Calculated properties

Ga2InCu3O6 (space group C2/m)
functional: DFT (PBEsol)
average distance d_avg from Ga to the 6 nearest atoms: 2.005 angstrom
average distance d_avg from In to the 6 nearest atoms: 2.167 angstrom

GaAl2Cu3O6 (space group C2/m)
functional: DFT (PBEsol)
average distance d_avg from Ga to the 6 nearest atoms: 1.986 angstrom
average distance d_avg from Al to the 6 nearest atoms: 1.914 angstrom